Simulation summary

crystal & system & theory & remark & log10(net TOF / s⁻¹) at 150 °C, without competing reactions & log10(net TOF / s⁻¹) at 250 °C, without competing reactions & log10(net TOF / s⁻¹) at 350 °C, without competing reactions & log10(net TOF / s⁻¹) at 450 °C, without competing reactions \\
\hline
amorphous SiO2 with 4.1 OH per nm² & reaction O-H* + EtI → O-C2H5* + HI (EtI = iodoethane), 1.45 nm² cell, gas at 10 Pa & transition-state theory on r2SCAN+rVV10 & this method missed its lab check on sticking probabilities; one patch of a glass that a learned potential made; the slab has a lower form & -14.6 & -11.7 & -9.7 & -8.2 \\